{"formula": "CoLaC", "sg": "P21/c", "case": "(001) surface, 11.1 Å film", "xc": "BLYP", "calculated band gap Eg [eV]": 0.0}
{"formula": "NiFe2Mn", "sg": "P3m1", "case": "(11-20) surface, 7.3 Å film", "xc": "r2SCAN+rVV10", "electronic DOS in a window of about ±0.2 eV centered on the Fermi energy [states/eV per atom]": 0.755, "spin polarization around the Fermi energy [%]": -57.02, "largest single-site spin moment (m_max) [μB]": 4.209}
{"formula": "Hg3S2Se", "sg": "Cc", "case": "(010) surface, 19.0 Å film", "xc": "Stillinger-Weber (force field)", "E_surf [J/m²]": 0.6}
{"formula": "SnKFI2", "sg": "P21/m", "case": "2D form, 1 layer", "xc": "SevenNet-0+D3(BJ) (machine-learned potential)", "cleaving energy [J/m²]": 0.3}